[DFT-r2SCAN] La10Sn3P3 (P-62m): total DOS at the Fermi energy calculated with SOC = 0.78 per eV per atom
[r²SCAN+rVV10] Ba3As14 (P2_1/c): number of 5p electrons per barium atom in filled states = 6.0, occupied Ba 5p band center relative to the valence band maximum = -13.22 eV, number of 4s electrons per arsenic atom in filled states = 1.7, occupied As 4s band center relative to the valence band maximum = -10.22 eV, number of 4p electrons per arsenic atom in filled states = 3.5, occupied As 4p band center relative to the valence band maximum = -2.73 eV
[r²SCAN+rVV10] SrN2Br2 (C2/m): principal component of the electric field gradient at the strontium site = 2.99 ×10²¹ V/m², EFG asymmetry parameter η at the Sr site = 0.00, Sr quadrupolar coupling constant CQ (absolute value) = 22.1 MHz, max. NQR freq. (Sr) = 3.68 MHz, principal component of the electric field gradient at the nitrogen site = -11.4 ×10²¹ V/m², EFG asymmetry parameter η at the N site = 0.00
[DFT-r2SCAN] LaPdAl2 (Cmcm): distance between the nearest palladium and aluminum atoms = 2.51 angstrom, distance between the nearest lanthanum and aluminum atoms = 3.35 angstrom